compound; case; functional; remark; result
O vacancy next to 2 N incorporated in place of 2 O near the interface of an amorphous SiO2 film on amorphous InGaZnO4 in model 2; 6.6 angstroms inside the InGaZnO4 (amorphous) from interface 1; HSE06; "one site in one model; shallow levels aren't counted; involves a charge at which two N have bonded as N2 or its anion; the defect moves or rebonds away from this site; includes a wider rearrangement of the stack"; stable charge state at the VBM of amorphous InGaZnO4 6 e
Mg on Ga's site near the interface of amorphous Al2O3 on amorphous InGaZnO4; 0.2 Å into the amorphous InGaZnO4 from interface 2, at a site bonded to 5 O; HISS; "one site in one model; shallow levels aren't counted"; "stable charge state at the VBM of amorphous InGaZnO4 1 e; stable charge state at the CBM of amorphous InGaZnO4 -1 e"